Calculated properties

Within r2SCAN+rVV10, Fm-3m TiN(100) on Fm-3m LaP(100) (remark: this method failed a lab check: work of separation) is found to have a work of separation of 0.881 J/m².
Within r2SCAN+rVV10, R-3m NaScO2(0001) on F-43m AlAs(110) is found to have a work of separation of 0.375 J/m², a shortest distance across of 2.89 Å and an interface dipole of -2.10 eV.
a cubic MgAu(110)/tetragonal CuAl₂(101) junction was studied in r2SCAN+rVV10, where its work of separation equals 2.10 J/m², its shortest distance across equals 2.46 Å and its contact potential equals -0.555 eV.
Within r2SCAN+rVV10, a Sb(0001)/Ta₂C(011̄1) stack is found to have a work of separation of 1.41 J/m², a contact angle of 0 degrees and a spacing of 2.31 Å.
Within r2SCAN+rVV10, a fcc Pt(111)/rhombohedral RbLaO₂(101̄4) junction, lattice match 3 (remark: this method failed a lab check: work of separation) is found to have a work of separation of 1.06 J/m².
Within r2SCAN+rVV10, a cubic HfRu(110)/orthorhombic Pd₃B(001) junction is found to have a work of separation of 4.22 J/m², a shortest distance across of 2.05 Å and a contact potential of -0.428 eV.
Within r2SCAN+rVV10, Pm-3m SrTiO3(110) on R-3m KLaO2(10-14) is found to have a work of separation of 0.535 J/m², a shortest distance across of 2.37 Å and an interface dipole of 0.957 eV.
Within r2SCAN+rVV10, a cubic CaO(100)/trigonal BaMg₂Sb₂(101̄1) junction, lattice match 2 is found to have a work of separation of 0.571 J/m², a shortest distance across of 2.05 Å and an interface dipole of -1.48 eV.
Fm-3m Cs2SnCl6(111) on R-3m GeSb2Te4(0001) was studied in r2SCAN+rVV10, where its work of separation equals 0.194 J/m², its shortest distance across equals 3.77 Å and its interface dipole equals -0.210 eV.
Within r2SCAN+rVV10, a B2 HoMg(111)/fcc Cu(111) junction, lattice match 2 is found to have a work of separation of 2.58 J/m², a shortest distance across of 2.49 Å and a contact potential of -2.15 eV.
Within r2SCAN+rVV10, an orthorhombic perovskite SrRuO₃(100)/hexagonal Mg(0001) junction is found to have a work of separation of 2.48 J/m², a shortest distance across of 1.97 Å and a contact potential of 1.12 eV.
Within r2SCAN+rVV10, a monoclinic Nb₂Se(100)/cubic GaAs(110) junction (remark: this method failed a lab check: work of separation) is found to have a work of separation of 1.12 J/m².